With hybrid DFT (HSE06), we obtain for As on F's site in rutile MgF2 (P42/mnm) (remark: this charge state isn't settled) a dNN(As–F) at q = +1 of 1.93 Å, a displacement of As from the lattice site in charge state +1 of 0.82 Å, a dNN(As–Mg) at q = 0 of 2.34 Å, a displacement of As from the lattice site in charge state 0 of 0.17 Å, a dNN(As–Mg) at q = -1 of 2.39 Å and a displacement of As from the lattice site in charge state -1 of 0.99 Å.